Ni3Sn-type La3Al [P63/mmc], (0001) surface, 5.4 Å film / r²SCAN / work function: 3.09 eV
(110)-oriented AgAl3 surface [P4/nmm, tetragonal], film thickness 10.2 Å / GGA-PBEsol / work function: 4.48 eV
(110)-oriented TaRh4Al5 surface [P4/mmm, tetragonal], film thickness 4.2 Å / HSE (remark: doubtful) / work function: 4.51 eV
Y2ZrCo2 [Immm], (100) surface, 3.8 Å film / GGA-PBEsol / work function: 2.93 eV
(100)-oriented LaCu2P2 surface [I4/mmm, tetragonal], film thickness 3.9 Å / r²SCAN (remark: doubtful) / work function: 3.71 eV
(010)-oriented Y6BiSe5 surface [C2/m, monoclinic], film thickness 12.3 Å / GGA-PBEsol / work function: 2.84 eV
MoPtPdNi [P4mm], (110) surface, 5.7 Å film / HSE / work function: 4.82 eV
(100)-oriented MnFe3Co2 surface [Cmmm, orthorhombic], film thickness 7.9 Å / SOGGA / work function: 4.74 eV